We ran DFT-r2SCAN on hexagonal Zr2TlC (P63/mmc) and found that its ΔHf is -0.8 eV atom⁻¹.

We ran DFT-r2SCAN on hexagonal ZnSc2Se4 (P63mc) and found that its cell volume per atom is 24 A^3/atom.

We ran r2SCAN+rVV10 on La2CuN3 (Immm) and found that its maximum local magnetic moment is 0.15 μB, its Js is 0.04 T, its magnitude of the spin polarisation of the Fermi-level density of states is 75 % and its lowest energy among non-FM spin configurations, referenced to FM is 10.1 meV per magnetic atom.

We ran r2SCAN+rVV10 on rhombohedral Ta13S27 (R3) and found that its cell volume per atom is 21 A^3/atom.

When the (0001) surface of trigonal W2Ru3Os3 (P-3m1) (slab: large) is calculated with RPBE, the DFT-RPBE adsorption energy E_ads of N is -1.06 eV, the DFT-RPBE adsorption energy E_ads of O is -0.76 eV and the ΔE_N* − ΔE_O* (RPBE) is -0.30 eV.

When trigonal Li2Ag6Ru3IrO12 (P312) is calculated with DFT-r2SCAN, the ΔHf is -0.9 eV atom⁻¹.

We ran DFT-r2SCAN on orthorhombic Rb3IrO5 (Cmcm) and found that its ΔHf is -1.3 eV atom⁻¹.

We ran GW (G₀W₀@r2SCAN) on rhombohedral CaCoSc2SbI4 (R3m) (start: r²SCAN) and found that its theoretical band-gap energy is 1.3 eV.

We ran r2SCAN+rVV10 on trigonal LiGaTe2 (P3m1) and found that its magnetization M is 0.0 Bohr magnetons per atom.

When trigonal CsTi15O6N12 (P-31m) is calculated with DFT-r2SCAN, the ΔHf is -2.3 eV atom⁻¹.

When NH4CdCl3-type SrHfSe3 is calculated with DFT-HSE06, the theoretical band-gap energy is 1.8 eV.

When the (21-30) surface of hexagonal Ag2HfO3 (P63/mcm) is calculated with DFT-r2SCAN (remark: may be polar), the γ_surf is 0.9 J/m^2.